DFT results

compound & system & theory & remark & shift in carbon 1s binding energy from that of carbon bonded to 3 H and one C in gaseous triethylgallium (TEG) [eV] & initial-state part of the C 1s shift (relative to C bonded to 3 H and C in gaseous GaEt3) [eV] & final-state (screening) part of the C 1s shift (relative to C bonded to 3 H and C in gaseous GaEt3) [eV] \\
\hline
dehydrated a-SiO₂ (strained, exposed Si sites, 1.4 free OH nm⁻²) & C atom (in C4H10Ga; bonded to 3 H and C; one of 2 alike) of reacted GaEt3 (split into C4H10Ga (on O) and C2H5 (on Si)), coverage 0.69 per nm² & r2SCAN ΔSCF on r2SCAN+rVV10 geometries & not checked against measurements; one small patch, and a learned potential made the glass; the surface is metastable, as it has a lower form; other products may be lower & -0.07 & 0.57 & -0.64 \\